Computed values

We ran transition-state theory with Eckart tunneling on ωB97M-V//ωB97X-D3(BJ) on MoO<sub>2</sub>I<sub>2</sub> + HCl → MoO<sub>2</sub>ClI + HI (gas-phase protonolysis) (remark: this method missed its lab check on rates) and found that its log10 of the reaction probability per collision (100 °C, high-pressure limit) is -12.8, its log10 of the reaction probability per collision (200 °C, high-pressure limit) is -10.9, its log10 of the reaction probability per collision (300 °C, high-pressure limit) is -9.7 and its log10 of the reaction probability per collision (400 °C, high-pressure limit) is -8.8. When the reaction O-H* + O-Hf(NEt2)3* → (O)2Hf(NEt2)2* + HNEt2 (later ligand exchange; following O-H* + Hf(NEt2)4 → O-Hf(NEt2)3* + HNEt2; the grafted Hf is bonded to one O of the surface) on amorphous SiO2 with 4.1 OH per nm² (1.45 nm² cell) is calculated with ωB97M-V//r2SCAN+rVV10 (remark: r2SCAN+rVV10 missed its lab check on barriers; may be largely strain; one patch of a glass that a learned potential made), the activation barrier is 0.16 eV, the reverse barrier (from the adsorbed products) is 0.92 eV and the overall barrier (largest rise from any state to a later one, desorption included) is 0.69 eV. When polar orthorhombic ZrO<sub>2</sub> (space group 29) with cation-site Mg at 3.12% and compensating O vacancies on 1.56% of the O sublattice ((001) film, -1% epitaxial strain, one Zr<sub>31</sub>MgO<sub>63</sub> SQS supercell) is calculated with r2SCAN+rVV10 (remark: not checked against measurements), the calculated band gap (counting any defect levels) is 4.0 eV. We ran BEEF-vdW on rescaled rev-vdW-DF2 geometries on outward diffusion of F at the Al-terminated γ-TiAl(110) surface (indices of the four-atom cell, 1.5 F atoms/nm², from its most stable site 2.15 to 5 Å deep to that up to 2.15 Å deep) (remark: not checked against measurements) and found that its overall barrier (without zero-point energy) is 0.33 eV. We ran rev-vdW-DF2//r2SCAN+rVV10 on methoxo(methyl)bis(methylcyclopentadienyl)hafnium adsorbed on a full inhibitor layer of butanal (bound by butanal → C4H7O* + ½ H2; 3.8 per nm²), less one molecule per cell, on bare Ru(0001) (1.57 nm² cell) (remark: not checked against measurements) and found that its molecular adsorption energy (negative if bound) is -0.92 eV. When interstitial H (charge +1; 4.5 Å into the 4H-SiC from the interface at the Si face (0001) of 4H-SiC; nearest its centre are H at 0.0 Å, C at 1.1 Å and Si at 1.7 Å) in a stack of SiO<sub>2</sub> on the (0001) and (000-1) surfaces of 4H-SiC is calculated with PBEsol on HSE06 geometries (remark: atoms' shifts narrowly missed their lab check; one small model of the interface), the initial-state Si 2p binding-energy shift caused by the defect (one atom 3.3 Å from the defect's centre) is 0.33 eV and the initial-state C 1s binding-energy shift caused by the defect (one atom 3.4 Å from the defect's centre) is 0.40 eV. When H_i close to the Si(001)–Si<sub>3</sub>N<sub>4</sub> boundary (2.1 Å into the Si from interface 1, bonded to 1 Si at charge +1, bonded to 1 Si at charge -1, Fermi level at the VBM of Si, against H2 molecules) is calculated with r2SCAN meta-GGA (remark: one site in one model; not checked against measurements), the formation energy (charge 0) is 0.67 eV and the formation energy (charge -1) is 1.73 eV. When the reaction [C12H28NSi]* + Hf(NMe2)4 → NMe2* + [C12H28NSi]Hf(NMe2)3* (Hf(NMe2)4 = tetrakis(dimethylamido)hafnium) at a full inhibitor layer of (dimethylamino)dimethyl(octyl)silane (bound by SiMe2(nOct)(NMe2) → SiC12H28N* + ½ H2; 1.3 per nm²) on clean Cu(111) (surface cell area 1.48 nm², p = 10 Pa) is calculated with transition-state theory on r2SCAN+rVV10 (remark: not checked against measurements; an unconfirmed saddle; with estimated vibrations), the log10 of the prefactor of the reaction from the adsorbed state in s⁻¹ (250 °C) is 9.9 and the log10 of the rate constant of the reaction from the adsorbed state in s⁻¹ (250 °C) is -8.5. We ran RPBE//r2SCAN+rVV10 on the reaction Sc (adatom) + In (top layer) → Sc (top layer) + In (adatom) (an adatom's exchange into the top layer) on InN(11-20) clean surface (1.40 nm² simulation cell) (remark: not checked against measurements) and found that its reaction energy is -3.31 eV. When an O atom (bonded to 2 In and 1 Ga; 4.00 Å from the defect) at an O vacancy (charge +2; the missing O was bonded to 1 In and 2 Ga; nearest metals In at 2.2 Å, Ga at 2.7 Å, Ga at 2.8 Å, In at 3.3 Å and Ga at 3.5 Å) in amorphous oxide with a metal composition of In:Ga:Zn = 1:4:1 is calculated with r2SCAN meta-GGA (remark: such values missed their lab check; a learned potential made the glass), the quadrupole coupling C_Q of ¹⁷O is 4.47 MHz and the field-gradient asymmetry η is 0.75. We ran r2SCAN meta-GGA on V_Si near the HfO<sub>2</sub>/Si(001) interface (8.5 Å into the Si from interface 1, the upper (001) face of Si against HfO2, at a site bonded to 4 Si, Fermi level at the VBM of Si, against Si) (remark: one site in one model; not checked against measurements) and found that its formation energy (charge +2) is 4.28 eV, its formation energy (charge +1) is 3.93 eV, its formation energy (charge 0) is 4.00 eV and its formation energy (charge -2) is 5.24 eV. We ran r2SCAN meta-GGA on a Ga atom (neighbours O at 1.87, 1.88, 1.90 and 1.90 Å; nearest metal Zn at 2.89 Å; 4.84 Å from the defect) at an O vacancy holding one H (charge 0; as H on metal; the missing O was bonded to 3 Ga; nearest metals Ga at 1.9 Å, Ga at 1.9 Å, Ga at 2.0 Å, Ga at 3.3 Å and Ga at 3.3 Å) in amorphous oxide with a metal composition of In:Ga:Zn = 1:3:2 (remark: a learned potential made the glass; it may ionize in a larger cell; this form is never the stable one in HSE06) and found that its net s spin on the atom (in its PAW sphere) is 0.007 electrons, its net p spin on the atom (in its PAW sphere) is 0.005 electrons and its net d spin on the atom (in its PAW sphere) is 0.002 electrons. We ran HSE06 ΔSCF on r2SCAN geometries on an O atom (neighbours Zn at 1.83 Å (which has 4 O), Zn at 1.90 Å (4 O), Zn at 1.90 Å (4 O); 3.15 Å from the defect) at an O vacancy (charge 0; the missing O was bonded to 4 Zn; nearest metals Zn at 1.4 Å, Zn at 1.9 Å, Zn at 1.9 Å, Ga at 3.3 Å and Zn at 3.5 Å) in amorphous Ga-Zn oxide (Ga:Zn = 1:5) (remark: not checked against measurements; a learned potential made the glass) and found that its core-level O 1s binding-energy shift (relative to its element's mean in the defect-free film) is -0.90 eV. We ran transition-state theory on r2SCAN+rVV10 on one Kr atom in amorphous Si4O5N2 (at one cell's bottleneck, in a ring of 8 Si, 3 N and 5 O atoms, centred 1.86 Å from the nearest atom of the undisturbed glass, closest contact Kr to O 2.57 Å) (remark: not checked against measurements; a learned potential made the glass; uncertain by an order of magnitude or more; a real film may be far more permeable) and found that its log10 of the permeability in mol/(m s Pa) (that cell's, dilute gas, 25 °C) is -46.6, its log10 of the permeability in mol/(m s Pa) (that cell's, dilute gas, 200 °C) is -34.7, its log10 of the permeability in mol/(m s Pa) (that cell's, dilute gas, 400 °C) is -28.6 and its log10 of the permeability in mol/(m s Pa) (that cell's, dilute gas, 900 °C) is -22.5. When gaseous Y(SMe)3⁻ (doublet, anion of: tris(methanethiolato)yttrium) is calculated with ωB97X-D3(BJ), the Hirshfeld charge on the Y atom is 0.11 e, the Hirshfeld charge on each methanethiolato ligand is -0.37 e, the Hirshfeld spin population on the Y atom is 0.86 and the Hirshfeld spin population on each methanethiolato ligand is 0.05. We ran HSE06 hybrid DFT on In adatom on a freestanding 2H-WSe<sub>2</sub> monolayer (remark: such values missed their lab check) and found that its transition level above valence band (+1/0) is 1.49 eV, its transition level below conduction band (+1/0) is 0.58 eV, its transition level relative to the vacuum level (+1/0) is -3.98 eV, its transition level above valence band (0/-1) is 2.30 eV, its transition level below conduction band (0/-1) is -0.22 eV and its transition level relative to the vacuum level (0/-1) is -3.18 eV. We ran B3LYP-D4/C-PCM on TS1 for Ga–O cleavage by HF in the Ga<sub>2</sub>O<sub>3</sub> cluster model Ga(OH)F(H<sub>2</sub>O)-OGa(OH)<sub>2</sub>(H<sub>2</sub>O) in aqueous solution (3 further explicit waters, etchant at 1 mol/L, a path on which the metal first binds the new group; at this point: Ga-F forms and 2 H transfers) and found that its Ga-O distance (bond to the leaving group) is 1.913 Å, its magnitude of the imaginary frequency is 111 cm-1, its Ga-F distance (forming bond) is 2.423 Å and its angle between the forming bond and the bond to the leaving group is 83 degrees. We ran r2SCAN ΔSCF on r2SCAN+rVV10 geometries on a surface Si atom (bonded to 3 Si, and to Cl of the adsorbate; 0.3 Å below the adsorbate-free surface's top heavy atom; one of 2 alike) beside reacted WOCl4 (split into Cl2OW (on Si) and 2 × Cl (on Si)) on bare Si(100) p(2×2) surface with tilted dimers (adsorbed at a surface density of 0.85 × 10¹⁴ per cm²) (remark: its lab check passed, but had no case like this; other products may be lower) and found that its core-level Si 2p3/2 binding energy (from the vacuum level of the adsorbate-free surface, calibrated to one measured line) is 105.13 eV, its core-level Si 2p3/2 binding-energy shift (relative to the substrate's own line) is 0.89 eV, its initial-state part of the Si 2p3/2 shift (relative to the substrate's own line) is 0.66 eV and its final-state (screening) part of the Si 2p3/2 shift (relative to the substrate's own line) is 0.23 eV. When a Ga atom (neighbours O at 1.83, 1.84 and 1.86 Å; H at 1.63 Å; nearest metal Zn at 3.10 Å; 1.63 Å from the defect) at an O vacancy holding one H (charge -1; as H on metal; the missing O was bonded to 1 In, 1 Ga and 1 Zn; nearest metals Zn at 1.6 Å, Ga at 2.1 Å, In at 2.7 Å, In at 3.6 Å and In at 3.7 Å) in InGaZnO<sub>4</sub> (amorphous, low density, 5.24 g/cm³) is calculated with LAK on r2SCAN geometries (remark: such values missed their lab check; a learned potential made the glass; metals trap two of the electrons, and in HSE06 such forms are almost never as stable as charge +1; includes a lasting rearrangement of the glass), the quadrupole coupling C_Q of ⁷¹Ga is 8.8 MHz and the field-gradient asymmetry η is 0.72. When gaseous ScOBr (name: bromooxoscandium) is calculated with PBE0-D3(BJ)//ωB97X-D3(BJ) (remark: not checked against measurements), the vertical ionization energy is 9.73 eV, the adiabatic ionization energy is 9.35 eV, the vertical electron affinity is 1.31 eV, the adiabatic electron affinity is 1.42 eV and the anion vertical detachment energy is 1.49 eV. When the dissociation of adsorbed EtCpH into adsorbed EtCp and H on Co(0001) (EtCpH: 1-ethylcyclopentadiene) is calculated with harmonic transition-state theory on RPBE//rev-vdW-DF2 (remark: the reactant is unbound in this method, so this means little), the log10 of the forward rate constant in s⁻¹ (200 °C) is 11.4, the log10 of the forward rate constant in s⁻¹ (300 °C) is 11.7 and the log10 of the forward rate constant in s⁻¹ (400 °C) is 12.0. We ran ωB97M-V/SMD//B3LYP-D4 on the aqueous cleavage of the P-O bond of PO(OH)2-OPO(OH)2 (a cluster model of phosphosilicate glass) by HF with H3O⁺ (3 further explicit waters, etchant at 1 mol/L, its parts already together, associative path) (remark: this method missed its lab check; the change with temperature is unreliable) and found that its Gibbs energy barrier at 80 °C (largest rise from the reactants or any minimum reached first) is 77.9 kJ/mol and its log10 of the Eyring rate per bond in s⁻¹ (80 °C, 1 mol/L of preassociated etchant) is 1.3. We ran transition-state theory on HSE06-D3(BJ)//r2SCAN+rVV10 on HfI4 adsorbed on a full inhibitor layer of butanethiol (bound by BuSH + OH* → C4H9S* + H2O; 3.3 per nm²) on a-HfO<sub>2</sub> (6.7 OH/nm²) (1.19 nm² periodic slab model) (remark: not checked against measurements; one patch of a glass that a learned potential made; with estimated vibrations) and found that its Arrhenius activation energy of molecular desorption (250 °C) is 1.70 eV, its log10 of the rate constant of molecular desorption in s⁻¹ (150 °C) is -1.3, its log10 of the rate constant of molecular desorption in s⁻¹ (250 °C) is 2.5 and its log10 of the rate constant of molecular desorption in s⁻¹ (350 °C) is 5.2. When Y-doped t-ZrO<sub>2</sub> (P42/nmc, 6.25% cation substitution, 1.56% of O sites vacant for charge compensation, dopants filling successive cation planes normal to the polar-phase c axis) (fully relaxed Zr<sub>30</sub>Y<sub>2</sub>O<sub>63</sub> supercell) is calculated with r2SCAN+rVV10, the mean Born effective charge of Y is 4.01 e, the mean Born effective charge of Zr is 5.42 e and the mean Born effective charge of O is -2.71 e.